First-principles data

| compound | case | functional | remark | result |
|---|---|---|---|---|
| clean m-HfO2(001) | N atom (bonded to 3 H, and to Hf of the surface; donating an H bond to O) of intact adsorbed NH3, at a coverage of 0.95/nm² | PBEsol ΔSCF on r2SCAN+rVV10 geometries | not checked against measurements; the surface is metastable, as it has a lower form | core-level N 1s binding-energy shift (relative to N bonded to 3 H in gaseous NH3) 0.41 eV |
| SiO2 (amorphous, dried, strained and exposed Si, free OH: 1.4/nm²) | N atom (in C2H6N; bonded to 2 C, and to Si of the surface) of reacted Ta(NMe2)5 (split into C8H24N4Ta (on O) and C2H6N (on Si)), at a coverage of 0.69/nm² | HSE06 ΔSCF on r2SCAN+rVV10 geometries | not checked against measurements; one small patch, and a learned potential made the glass; the surface is metastable, as it has a lower form; other products may be lower | core-level N 1s binding-energy shift (relative to N bonded to 2 C and Ta in gaseous Ta(NMe2)5, a mean over 5 such atoms) 1.62 eV |